Computed values

We ran DD-PBE0 on HSE06 geometries on B replacing Ge neighboring the F interstitial in zinc-blende Si0.5Ge0.5 (an ordered alloy, charge -1, spin 1/2, about Cs symmetry, nucleus: F with 1 Si at 1.65 Å, part of the defect, 2.24 Å from the atom with the most spin) (remark: this charge is never the stable one; probably depends on the cell's size) and found that its isotropic ¹⁹F hyperfine coupling a is 350 MHz, its axial ¹⁹F hyperfine coupling b (A∥ = a + 2b) is 19.6 MHz and its net spin on the atom (in its Voronoi cell) is 0.034 electrons.
When Nb replacing Hf neighboring the F interstitial in monoclinic HfO2 in P21/c (charge +1, spin 1/2, about C1 symmetry, nucleus: F with 2 O at 2.09 to 2.34 Å and 3 Hf at 2.23 to 2.42 Å, part of the defect, 2.09 Å from the atom with the most spin) is calculated with DD-PBE0 on HSE06 geometries, the isotropic ¹⁹F hyperfine coupling a is 309 MHz, the axial ¹⁹F hyperfine coupling b (A∥ = a + 2b) is 182 MHz and the net spin on the atom (in its Voronoi cell) is 0.091 electrons.
When F replacing O neighboring La replacing Hf in hafnon (HfSiO4) (charge -1, spin 1/2, about Cs symmetry, nucleus: F with 1 Si at 1.85 Å, 1 Hf at 2.37 Å and 1 La at 2.42 Å, part of the defect, 1.85 Å from the atom with the most spin) is calculated with r2SCAN on HSE06 geometries (remark: this charge is never the stable one; in a test radical the isotropic part was over 25% off the all-electron value), the isotropic ¹⁹F hyperfine coupling a is -6.35 MHz and the axial ¹⁹F hyperfine coupling b (A∥ = a + 2b) is 1.48 MHz.
When F replacing O neighboring the F interstitial in monoclinic ZrO2 in P21/c (charge -1, spin 1/2, on the O site with 3 Zr at a mean 2.09 Å, about C1 symmetry, nucleus: F with 3 Zr at 2.24 to 2.52 Å, 1 F at 2.27 Å and 4 O at 2.36 to 2.54 Å, part of the defect, 2.52 Å from the atom with the most spin) is calculated with PBEsol on HSE06 geometries (remark: in a test radical the isotropic part was over 25% off the all-electron value), the isotropic ¹⁹F hyperfine coupling a is 49.0 MHz and the axial ¹⁹F hyperfine coupling b (A∥ = a + 2b) is 6.45 MHz.
When Ca on Y's site next to F on O's site in cubic Y2O3 in Ia-3 (charge +1, spin 1/2, on the Y site with 6 O at a mean 2.28 Å, about C1 symmetry, nucleus: F with 3 Y at 2.34 to 2.47 Å and 1 Ca at 2.43 Å, part of the defect, 3.65 Å from the atom with the most spin) is calculated with r2SCAN on HSE06 geometries (remark: in a test radical the isotropic part was over 25% off the all-electron value), the isotropic ¹⁹F hyperfine coupling a is -0.79 MHz and the axial ¹⁹F hyperfine coupling b (A∥ = a + 2b) is 0.83 MHz.